Computed values

Calculations on quaternary Heusler TaFeCoAl with r2SCAN yield an electrons per atom (filled shells, Ta 5d) of 4.1, a band centre from the Fermi level (filled shells, Ta 5d) of -3.16 eV, an electrons per atom (filled shells, Fe 3d) of 7.0, a band centre from the Fermi level (filled shells, Fe 3d) of -1.98 eV, an electrons per atom (filled shells, Co 3d) of 7.8 and a band centre from the Fermi level (filled shells, Co 3d) of -2.61 eV. With r2SCAN, we obtain for Ca8PdN4 (No. 216) an electrons per atom (filled shells, Pd 4d) of 9.8, a band centre from the valence band top (filled shells, Pd 4d) of -3.31 eV, an electrons per atom (filled shells, N 2p) of 4.9 and a band centre from the valence band top (filled shells, N 2p) of -2.14 eV. Calculations on Ti3FeRh2Al3 (No. 189) with r2SCAN yield an electrons per atom (filled shells, Al 3p) of 2.4 and a band centre from the Fermi level (filled shells, Al 3p) of -3.44 eV. Calculations on TiCu4Zn (No. 47) with r2SCAN yield an electrons per atom (filled shells, Ti 3d) of 3.1, a band centre from the Fermi level (filled shells, Ti 3d) of -1.84 eV, an electrons per atom (filled shells, Cu 3d) of 9.7, a band centre from the Fermi level (filled shells, Cu 3d) of -3.36 eV, an electrons per atom (filled shells, Zn 3d) of 10 and a band centre from the Fermi level (filled shells, Zn 3d) of -7.71 eV. Calculations on HfGeAs (No. 129) with r2SCAN yield an electrons per atom (filled shells, Hf 5d) of 3.1, an electrons per atom (filled shells, Ge 4s) of 1.3, a band centre from the Fermi level (filled shells, Ge 4s) of -8.71 eV, an electrons per atom (filled shells, Ge 4p) of 2.8, an electrons per atom (filled shells, As 4s) of 1.6 and a band centre from the Fermi level (filled shells, As 4s) of -10.72 eV. With r2SCAN, we obtain for Ti6Ga2N (No. 139) an electrons per atom (filled shells, Ti 3d) of 2.8, a band centre from the Fermi level (filled shells, Ti 3d) of -1.42 eV, an electrons per atom (filled shells, Ga 4s) of 1.2, a band centre from the Fermi level (filled shells, Ga 4s) of -6.91 eV, an electrons per atom (filled shells, Ga 4p) of 2.7 and a band centre from the Fermi level (filled shells, Ga 4p) of -2.37 eV. With r2SCAN, we obtain for Gd2Fe2I (No. 194) an electrons per atom (filled shells, Gd 5d) of 2.2, a band centre from the Fermi level (filled shells, Gd 5d) of -2.21 eV, an electrons per atom (filled shells, Gd 4f) of 7.0, a band centre from the Fermi level (filled shells, Gd 4f) of -5.67 eV, an electrons per atom (filled shells, Fe 3d) of 6.8 and a band centre from the Fermi level (filled shells, Fe 3d) of -2.18 eV. With r2SCAN, we obtain for La4Ag2N (No. 139) an electrons per atom (filled shells, La 5d) of 2.0, a band centre from the Fermi level (filled shells, La 5d) of -1.47 eV, an electrons per atom (filled shells, La 4f) of 0.2, a band centre from the Fermi level (filled shells, La 4f) of -1.87 eV, an electrons per atom (filled shells, Ag 4d) of 9.7 and a band centre from the Fermi level (filled shells, Ag 4d) of -5.03 eV. With r2SCAN, we obtain for Cr4ZnGeC2 (P-6m2) an electrons per atom (filled shells, Cr 3d) of 5.0, a band centre from the Fermi level (filled shells, Cr 3d) of -2.62 eV, an electrons per atom (filled shells, Zn 3d) of 10, a band centre from the Fermi level (filled shells, Zn 3d) of -7.07 eV, an electrons per atom (filled shells, Ge 4s) of 1.4 and a band centre from the Fermi level (filled shells, Ge 4s) of -9.07 eV. Calculations on Sr2Au2Zn3 (No. 12) with r2SCAN yield an electrons per atom (filled shells, Au 5d) of 9.8, a band centre from the Fermi level (filled shells, Au 5d) of -5.04 eV, an electrons per atom (filled shells, Zn 3d) of 10 and a band centre from the Fermi level (filled shells, Zn 3d) of -7.53 eV. With r2SCAN+rVV10, we obtain for CH5MnO4P (No. 62) an electrons per atom (filled shells, Mn 3d) of 5.2, a band centre from the valence band top (filled shells, Mn 3d) of -1.61 eV, an electrons per atom (filled shells, H 1s) of 0.5, a band centre from the valence band top (filled shells, H 1s) of -6.80 eV, an electrons per atom (filled shells, C 2p) of 3.6 and a band centre from the valence band top (filled shells, C 2p) of -5.84 eV. Calculations on NdHO (No. 129) with r2SCAN yield an electrons per atom (filled shells, Nd 5d) of 1.4, a band centre from the valence band top (filled shells, Nd 5d) of -2.72 eV, an electrons per atom (filled shells, O 2p) of 4.9, a band centre from the valence band top (filled shells, O 2p) of -2.43 eV, an electrons per atom (filled shells, H 1s) of 1.3 and a band centre from the valence band top (filled shells, H 1s) of -2.10 eV. With r2SCAN+U, we obtain for PbFePuO6 (No. 163) an electrons per atom (filled shells, Pu 6d) of 1.6, a band centre from the valence band top (filled shells, Pu 6d) of -4.19 eV, an electrons per atom (filled shells, Pu 5f) of 4.7, a band centre from the valence band top (filled shells, Pu 5f) of -2.51 eV, an electrons per atom (filled shells, O 2p) of 4.7 and a band centre from the valence band top (filled shells, O 2p) of -2.90 eV. Calculations on NaSrFe2Cl8 (C2/m) with r2SCAN+U+rVV10 yield an electrons per atom (filled shells, Fe 3d) of 5.9, a band centre from the Fermi level (filled shells, Fe 3d) of -5.57 eV, an electrons per atom (filled shells, Cl 3p) of 5.6 and a band centre from the Fermi level (filled shells, Cl 3p) of -2.95 eV. With r2SCAN+U, we obtain for MnNbVO6 (No. 29) an electrons per atom (filled shells, O 2p) of 4.9 and a band centre from the valence band top (filled shells, O 2p) of -3.71 eV. Calculations on U3Ni4Si4 (No. 71) with r2SCAN yield an electrons per atom (filled shells, Si 3p) of 2.8 and a band centre from the Fermi level (filled shells, Si 3p) of -3.19 eV. With r2SCAN, we obtain for SrAu2In6 (P4/mmm) an electrons per atom (filled shells, Au 5d) of 9.7, a band centre from the Fermi level (filled shells, Au 5d) of -4.82 eV, an electrons per atom (filled shells, In 5s) of 1.3, a band centre from the Fermi level (filled shells, In 5s) of -4.91 eV, an electrons per atom (filled shells, In 5p) of 1.9 and a band centre from the Fermi level (filled shells, In 5p) of -3.56 eV. Calculations on Hf3Co4As4 (No. 6) with r2SCAN yield an electrons per atom (filled shells, Hf 5d) of 3.2, a band centre from the Fermi level (filled shells, Hf 5d) of -3.20 eV, an electrons per atom (filled shells, Co 3d) of 7.9, a band centre from the Fermi level (filled shells, Co 3d) of -2.06 eV, an electrons per atom (filled shells, As 4s) of 1.5 and a band centre from the Fermi level (filled shells, As 4s) of -12.36 eV. With r2SCAN+rVV10, we obtain for NiZrSnSe3 (Cmcm) an electrons per atom (filled shells, Ni 3d) of 8.9, a band centre from the Fermi level (filled shells, Ni 3d) of -1.95 eV, an electrons per atom (filled shells, Zr 4d) of 2.9, an electrons per atom (filled shells, Sn 5s) of 1.9, a band centre from the Fermi level (filled shells, Sn 5s) of -6.60 eV and an electrons per atom (filled shells, Sn 5p) of 1.9. With r2SCAN, we obtain for Y3Sn4 (No. 63) an electrons per atom (filled shells, Y 4d) of 2.1, a band centre from the Fermi level (filled shells, Y 4d) of -1.94 eV, an electrons per atom (filled shells, Sn 5s) of 1.4, a band centre from the Fermi level (filled shells, Sn 5s) of -7.38 eV, an electrons per atom (filled shells, Sn 5p) of 2.9 and a band centre from the Fermi level (filled shells, Sn 5p) of -2.46 eV. Calculations on CuMnSe2 (No. 115) with r2SCAN yield an electrons per atom (filled shells, Cu 3d) of 9.6, a band centre from the Fermi level (filled shells, Cu 3d) of -2.26 eV, an electrons per atom (filled shells, Mn 3d) of 5.3, a band centre from the Fermi level (filled shells, Mn 3d) of -3.12 eV, an electrons per atom (filled shells, Se 4p) of 4.9 and a band centre from the Fermi level (filled shells, Se 4p) of -3.15 eV. Calculations on NiW3(PO4)6 (P1) with r2SCAN+U yield an electrons per atom (filled shells, Ni 3d) of 8.1, a band centre from the valence band top (filled shells, Ni 3d) of -2.43 eV, an electrons per atom (filled shells, W 5d) of 3.2, a band centre from the valence band top (filled shells, W 5d) of -6.24 eV, an electrons per atom (filled shells, P 3p) of 1.0 and a band centre from the valence band top (filled shells, P 3p) of -6.83 eV. With r2SCAN+rVV10, we obtain for ZrTi2Te4 (No. 12) an electrons per atom (filled shells, Zr 4d) of 3.1, a band centre from the Fermi level (filled shells, Zr 4d) of -2.89 eV, an electrons per atom (filled shells, Ti 3d) of 2.9, a band centre from the Fermi level (filled shells, Ti 3d) of -2.03 eV, an electrons per atom (filled shells, Te 5s) of 1.8 and a band centre from the Fermi level (filled shells, Te 5s) of -12.00 eV. With r2SCAN+rVV10, we obtain for MgCr2Te4 (Fd-3m) an electrons per atom (filled shells, Cr 3d) of 4.8, a band centre from the valence band top (filled shells, Cr 3d) of -2.29 eV, an electrons per atom (filled shells, Te 5s) of 1.8, a band centre from the valence band top (filled shells, Te 5s) of -11.16 eV, an electrons per atom (filled shells, Te 5p) of 4.7 and a band centre from the valence band top (filled shells, Te 5p) of -2.76 eV.